DFT results

Formula & Space group & Method & Result \\
\hline
MnFeGa2 & P4/mmm, #123 & r2SCAN & shear modulus 69 GPa; elastic modulus (E) 175 GPa \\
AcAgBi2 & P4/nmm & r²SCAN+rVV10 & shear modulus 25 GPa; elastic modulus (E) 65 GPa \\
MgFeCrO4 & Imma, #74 & the RPA on the spins' coupling (on r²SCAN+U's orbitals) & E_AFM − EFM (RPA) -33 meV per magnetic atom \\
LaNi3Rh2 & P6/mmm & the RPA on formation and cohesion (on r²SCAN's orbitals) & formation energy E_f at the RPA level -0.218 eV atom⁻¹ \\
MgB2O4 & C2/c & r²SCAN+rVV10 & K0 174 GPa \\
GaAsO4 & C2221, #20 & AFQMC on cohesion (against r²SCAN) & ΔE_coh (AFQMC − DFT) 0.04 eV atom⁻¹ \\
Ca5Ni3 & I4/mcm, #140 & PBEsol+DMFT at 600 K with a fixed double counting, paramagnetic & DMFT spectral gap in the paramagnetic state 0.0 eV; correlation-induced mass enhancement calculated with DMFT 1.10; Sommerfeld constant per formula unit calculated within DMFT 13.4 mJ/(mol K²); largest equal-time local moment along one axis in DMFT 0.85 μ_B; maximum single-axis long-lived local moment of the paramagnetic phase from DMFT 0.00 μ_B \\
Ca2Al2O5 & Ima2, #46 & r²SCAN+rVV10 & shear modulus 86 GPa; elastic modulus (E) 219 GPa \\